{"compound": "LaIn2BiTe2S2", "space_group": "P2/m, #10", "method": "r2SCAN", "theoretical density [g cm⁻³]": 5.709, "average nearest-neighbour interatomic distance [angstrom]": 3.051, "length of lattice vector a [angstrom]": 7.607, "b [angstrom]": 4.391, "lattice parameter c [angstrom]": 8.347, "conventional unit-cell parameter β [deg]": 110.7}
{"compound": "ruthenium monoboride", "space_group": "P6_3/mmc, #194", "method": "r2SCAN", "theoretical density [g cm⁻³]": 9.144, "average nearest-neighbour interatomic distance [angstrom]": 2.188, "length of lattice vector a [angstrom]": 2.857, "lattice parameter c [angstrom]": 5.748, "smallest separation between any ruthenium atom and another atom [angstrom]": 2.188}